First-principles data

According to PET-OMat-S (machine-learned potential), Zn7S4Te3 (space group R3m) has an elastic constant C44 of 22.61 GPa, a Poisson's ratio (Hill average) of 0.289, a longitudinal speed of sound in a polycrystal of 4.287 km/s, a transverse speed of sound in a polycrystal of 2.336 km/s and an elastic Debye temperature of 268.9 K.

At the MACE-MPA-0 (machine-learned potential) level, the Zr-Cr compound Zr4Cr (space group R-3m) shows an elastic constant C44 of 26.13 GPa, a Poisson's ratio (Hill average) of 0.367, a longitudinal speed of sound in a polycrystal of 4.359 km/s, a transverse speed of sound in a polycrystal of 1.999 km/s and an elastic Debye temperature of 244.0 K.

According to PET-MAD-S 1.6 (machine-learned potential), ordered Ba0.5Ca0.5AgTeF (space group P4mm) has an elastic constant C44 of 22.68 GPa, a Poisson's ratio (Hill average) of 0.318, a longitudinal speed of sound in a polycrystal of 3.569 km/s, a transverse speed of sound in a polycrystal of 1.843 km/s and an elastic Debye temperature of 215.9 K.

According to PET-OMat-S (machine-learned potential), ordered Sn0.375Ge0.25Si0.375 (space group P3m1) has an elastic constant C44 of 18.68 GPa, a Poisson's ratio (Hill average) of 0.293, a Vickers hardness (empirical estimate) of 3.674 GPa, a longitudinal speed of sound in a polycrystal of 4.277 km/s, a transverse speed of sound in a polycrystal of 2.315 km/s and an elastic Debye temperature of 257.1 K.

At the PET-OMAD-S (machine-learned potential) level, the strontium platinum aluminum silicide SrPtAl2Si (space group I4mm) shows an elastic constant C44 of 52.07 GPa, a Poisson's ratio (Hill average) of 0.281, a longitudinal speed of sound in a polycrystal of 4.782 km/s, a transverse speed of sound in a polycrystal of 2.642 km/s and an elastic Debye temperature of 326.5 K.

At the PET-MAD-S 1.6+D3(BJ) (machine-learned potential) level, the potassium lithium selenide KLiSe (space group P-6m2) shows an elastic constant C44 of 13.82 GPa, a Poisson's ratio (Hill average) of 0.207, a longitudinal speed of sound in a polycrystal of 4.279 km/s, a transverse speed of sound in a polycrystal of 2.601 km/s and an elastic Debye temperature of 291.6 K.

At the PET-OMAD-S (machine-learned potential) level, indium orthoarsenate (space group I4_1/amd) shows an elastic constant C44 of 58.22 GPa, a Poisson's ratio (Hill average) of 0.325, a longitudinal speed of sound in a polycrystal of 6.064 km/s, a transverse speed of sound in a polycrystal of 3.089 km/s and an elastic Debye temperature of 445.7 K.

At the HSE12 level, the magnesium platinum silicide MgPtSi (space group F-43m) shows an elastic constant C44 of 28.50 GPa, a Poisson's ratio (Hill average) of 0.389, a longitudinal speed of sound in a polycrystal of 4.526 km/s, a transverse speed of sound in a polycrystal of 1.930 km/s and an elastic Debye temperature of 251.1 K.

According to MACE-MPA-0 (machine-learned potential), Mg2PbGeAs4 (space group I-4) has an elastic constant C44 of 17.08 GPa, a Poisson's ratio (Hill average) of 0.374, a longitudinal speed of sound in a polycrystal of 3.702 km/s, a transverse speed of sound in a polycrystal of 1.658 km/s and an elastic Debye temperature of 183.4 K.

At the PET-MAD-S 1.6 (machine-learned potential) level, ordered Mg3In0.5Al0.5 (space group P4/mmm) shows an elastic constant C44 of 28.59 GPa, a Poisson's ratio (Hill average) of 0.259, a longitudinal speed of sound in a polycrystal of 5.279 km/s, a transverse speed of sound in a polycrystal of 3.013 km/s and an elastic Debye temperature of 359.0 K.

According to N12, the lithium cadmium iridium hydride LiCdIrH6 (space group F-43m) has an elastic constant C44 of 29.66 GPa, a Poisson's ratio (Hill average) of 0.312, a longitudinal speed of sound in a polycrystal of 3.852 km/s, a transverse speed of sound in a polycrystal of 2.013 km/s and an elastic Debye temperature of 329.8 K.

At the MACE-MPA-0 (machine-learned potential) level, the Hf-Al-Pb compound Hf4AlPb (space group I422) shows an elastic constant C44 of 49.85 GPa, a Poisson's ratio (Hill average) of 0.344, a longitudinal speed of sound in a polycrystal of 3.683 km/s, a transverse speed of sound in a polycrystal of 1.798 km/s and an elastic Debye temperature of 215.7 K.

According to LDA, the Hf-Au-Al compound HfAuAl (space group F-43m) has an elastic constant C44 of 77.61 GPa, a Poisson's ratio (Hill average) of 0.302, a longitudinal speed of sound in a polycrystal of 4.522 km/s, a transverse speed of sound in a polycrystal of 2.410 km/s and an elastic Debye temperature of 297.3 K.

According to PBEsol, Mg3NBi (space group Pm-3m) has an elastic constant C44 of 68.17 GPa, a Poisson's ratio (Hill average) of 0.201, a longitudinal speed of sound in a polycrystal of 5.162 km/s, a transverse speed of sound in a polycrystal of 3.158 km/s and an elastic Debye temperature of 403.9 K.

According to MACE-MPA-0 (machine-learned potential), ordered In0.8Al0.2As0.6Sb0.4 (space group R3m) has an elastic constant C44 of 16.57 GPa, a Poisson's ratio (Hill average) of 0.320, a Vickers hardness (empirical estimate) of 2.896 GPa, a longitudinal speed of sound in a polycrystal of 3.752 km/s, a transverse speed of sound in a polycrystal of 1.932 km/s and an elastic Debye temperature of 205.4 K.

At the PBEsol level, LiCu3TiS4 (space group P-43m) shows an elastic constant C44 of 23.24 GPa, a Poisson's ratio (Hill average) of 0.299, a longitudinal speed of sound in a polycrystal of 5.010 km/s, a transverse speed of sound in a polycrystal of 2.684 km/s and an elastic Debye temperature of 342.6 K.

At the SevenNet-0 (machine-learned potential) level, Ga4GeP2Se (space group I-42m) shows an elastic constant C44 of 23.72 GPa, a Poisson's ratio (Hill average) of 0.340, a longitudinal speed of sound in a polycrystal of 4.274 km/s, a transverse speed of sound in a polycrystal of 2.102 km/s and an elastic Debye temperature of 249.2 K.

According to PET-MAD-S 1.6 (machine-learned potential), InBN2 (space group P-4m2) has an elastic constant C44 of 89.26 GPa, a Poisson's ratio (Hill average) of 0.302, a longitudinal speed of sound in a polycrystal of 7.441 km/s, a transverse speed of sound in a polycrystal of 3.960 km/s and an elastic Debye temperature of 612.5 K.

According to SevenNet-0 (machine-learned potential), the zirconium vanadium carbide Zr2VC (space group P-6m2) has an elastic constant C44 of 16.14 GPa, a Poisson's ratio (Hill average) of 0.371, a longitudinal speed of sound in a polycrystal of 4.930 km/s, a transverse speed of sound in a polycrystal of 2.235 km/s and an elastic Debye temperature of 294.7 K.

According to MACE-MPA-0 (machine-learned potential), the Mg-La-Pt-Al compound MgLaPt2Al2 (space group P-3m1) has an elastic constant C44 of 26.98 GPa, a Poisson's ratio (Hill average) of 0.321, a longitudinal speed of sound in a polycrystal of 3.958 km/s, a transverse speed of sound in a polycrystal of 2.034 km/s and an elastic Debye temperature of 249.7 K.

At the MACE-MPA-0 (machine-learned potential) level, BaCa2Ag (space group P4/mmm) shows an elastic constant C44 of 10.66 GPa, a Poisson's ratio (Hill average) of 0.265, a longitudinal speed of sound in a polycrystal of 3.097 km/s, a transverse speed of sound in a polycrystal of 1.751 km/s and an elastic Debye temperature of 172.2 K.

At the PET-OMAD-S (machine-learned potential) level, wurtzite beryllium monoxide (space group P6_3mc) shows an elastic constant C44 of 122.2 GPa, a Poisson's ratio (Hill average) of 0.221, a longitudinal speed of sound in a polycrystal of 11.52 km/s, a transverse speed of sound in a polycrystal of 6.889 km/s and an elastic Debye temperature of 1193 K. In experiments on it, the C44 is 147.7 GPa (wurtzite, single crystal, 298 K, adiabatic), the Poisson's ratio is 0.26 (hexagonal, ceramic, 99.5% pure), the longitudinal speed of sound is 12.15 km/s (298 K), the transverse speed of sound is 7.11 km/s (isotropic average) and the Debye temperature is 1173 K (approximate).

At the PET-MAD-S 1.6 (machine-learned potential) level, Si5Sn (space group I-4m2) shows an elastic constant C44 of 56.85 GPa, a Poisson's ratio (Hill average) of 0.253, a Vickers hardness (empirical estimate) of 6.862 GPa, a longitudinal speed of sound in a polycrystal of 6.544 km/s, a transverse speed of sound in a polycrystal of 3.762 km/s and an elastic Debye temperature of 441.7 K.

At the PBEsol level, the Y-La-Ir-Zn compound YLaIrZn (space group F-43m) shows an elastic constant C44 of 25.71 GPa, a Drude plasma energy (mean over directions) of 4.668 eV, a resistivity times mean free path, ρλ (mean over directions) of 13.34 10⁻¹⁶ Ω m², a Poisson's ratio (Hill average) of 0.365, a longitudinal speed of sound in a polycrystal of 3.732 km/s and a transverse speed of sound in a polycrystal of 1.722 km/s.

According to PET-OMat-S (machine-learned potential), the Mg-Hf-Rh-In compound Mg2HfRh4In (space group P4/mmm) has an elastic constant C44 of 76.88 GPa, a Poisson's ratio (Hill average) of 0.292, a longitudinal speed of sound in a polycrystal of 4.926 km/s, a transverse speed of sound in a polycrystal of 2.670 km/s and an elastic Debye temperature of 351.4 K.

At the PBEsol level, the sodium barium phosphide Na2BaP2 (space group I4/mmm) shows an elastic constant C44 of 27.05 GPa, a Poisson's ratio (Hill average) of 0.213, a longitudinal speed of sound in a polycrystal of 4.709 km/s, a transverse speed of sound in a polycrystal of 2.844 km/s and an elastic Debye temperature of 323.2 K.

At the MACE-MPA-0 (machine-learned potential) level, the Ba-Au-Ga compound BaAu3Ga2 (space group P6/mmm) shows an elastic constant C44 of 18.35 GPa, a Poisson's ratio (Hill average) of 0.371, a longitudinal speed of sound in a polycrystal of 2.901 km/s, a transverse speed of sound in a polycrystal of 1.314 km/s and an elastic Debye temperature of 156.4 K.

At the SevenNet-l3i5 (machine-learned potential) level, the Ir-Cu compound Ir5Cu (space group P4/mmm) shows an elastic constant C44 of 139.0 GPa, a Poisson's ratio (Hill average) of 0.349, a longitudinal speed of sound in a polycrystal of 4.670 km/s, a transverse speed of sound in a polycrystal of 2.247 km/s and an elastic Debye temperature of 311.6 K.

According to PET-OMAD-S (machine-learned potential), the Pd-Pt-Al compound Pd2PtAl (space group P4/mmm) has an elastic constant C44 of 90.55 GPa, a Poisson's ratio (Hill average) of 0.344, a longitudinal speed of sound in a polycrystal of 4.756 km/s, a transverse speed of sound in a polycrystal of 2.320 km/s and an elastic Debye temperature of 319.9 K.

According to PET-OMat-S (machine-learned potential), the silver lanthanum ruthenium germanide AgLaRu2Ge2 (space group P4mm) has an elastic constant C44 of 8.11 GPa and a Poisson's ratio (Hill average) of 0.371.

According to MACE-MPA-0+D3(BJ) (machine-learned potential), CaCdOS (space group P6_3mc) has an elastic constant C44 of 25.93 GPa, a Poisson's ratio (Hill average) of 0.320, a longitudinal speed of sound in a polycrystal of 5.095 km/s, a transverse speed of sound in a polycrystal of 2.623 km/s and an elastic Debye temperature of 325.5 K.

According to PBEsol, Sc5Y3N8 (space group R-3m) has an elastic constant C44 of 145.7 GPa, a Poisson's ratio (Hill average) of 0.201, a longitudinal speed of sound in a polycrystal of 8.698 km/s, a transverse speed of sound in a polycrystal of 5.319 km/s and an elastic Debye temperature of 757.2 K.